DFT results

Bi4Ge3O12 (I-43d), Pd substituting for Ge, 1 in 6
functional: SevenNet-l3i5 (machine-learned potential)
substitution energy: 5.84 eV

CaZrMn$_4$Si$_4$ (No. 123), Sc replacing Zr, 1 of 4 replaced
functional: HSE06
remark: doubtful: it includes the strain energy of another functional's geometry
substitution energy: 0.08 eV

ScBiRu$_2$O$_6$ (No. 146), Mg replacing Sc, 1 of 4 replaced
functional: PBEsol
substitution energy: 2.36 eV

BaMgZn$_2$Al$_2$ (No. 164), Ga replacing Zn, 1 of 8 replaced
functional: HSE06
substitution energy: -0.28 eV

YSc$_4$In$_3$N$_8$ (No. 6), P replacing N (site 5 of 8), 1 of 16 replaced
functional: MACE-MPA-0+D3(BJ) (machine-learned potential)
substitution energy: 1.90 eV

2H Cu$_3$Al martensite, Au replacing Cu (site 2 of 2), 1 of 24 replaced
functional: vdW-DF3-opt1
remark: doubtful: it includes the strain energy of another functional's geometry
substitution energy: -0.04 eV

Mg$_2$Zn$_5$S$_6$Se (No. 160), Al replacing Zn (site 5 of 5), 1 of 15 replaced
functional: r2SCAN+D3(BJ)
remark: doubtful: it includes the strain energy of another functional's geometry
substitution energy: 1.38 eV

Ba3FeN3 (P63/m), Cl substituting for N, 1 in 12
functional: HSE06
remark: doubtful: it includes the strain energy of another functional's geometry
substitution energy: -1.60 eV

CsNa$_2$H$_3$ (No. 71), Li replacing Na, 1 of 18 replaced
functional: mBEEF
remark: doubtful: it includes the strain energy of another functional's geometry
substitution energy: -0.07 eV

delafossite copper indium oxide (No. 166), Ca replacing In, 1 of 7 replaced
functional: optB86b-vdW
remark: doubtful: it includes the strain energy of another functional's geometry
substitution energy: -2.61 eV

lanthanum diphosphide (No. 9), Sr replacing La (site 3 of 4), 1 of 8 replaced
functional: vdW-DF2
remark: doubtful: it includes the strain energy of another functional's geometry
substitution energy: 1.06 eV

ordered Si$_{3.5}$Ge$_{2.5}$C (No. 5), Sn replacing Si (site 4 of 4), 1 of 21 replaced
functional: HSE06
substitution energy: 0.62 eV